- Pt/Ni(100) (single adatom): RPBE distance to the nearest Ni atom (at its lowest site) 2.47 Å, height above the clean surface's outermost atom (at its lowest site) 1.72 Å, Bader charge (at its lowest site) -0.46 e, magnitude of its Hirshfeld spin moment (at its lowest site) 0.43 μB